First-principles data

With DD-PBE0 on HSE06 geometries, we obtain for Rh on Zn's site in wurtzite ZnO (P63mc) (charge +2, spin 1/2, about Cs symmetry, nucleus: Zn with 4 O at 1.92 to 2.09 Å, 3.0 Å from the atom with the most spin, mean of 2 alike) (remark: the isotropic part lacks core polarization) an isotropic hyperfine coupling constant of ⁶⁷Zn of -2.04 MHz and a b(⁶⁷Zn) (hyperfine convention A∥ = a + 2b) of 0.14 MHz.